Computed values

With DFT (LDA), we obtain for CsZnCdBO3Cl2 (space group R3) (remark: doubtful: it includes the strain energy of another functional's geometry) a mixing enthalpy with respect to R32 CsZn₂BO₃Cl₂ and R32 CsCd₂BO₃Cl₂ of -1.438 meV per atom.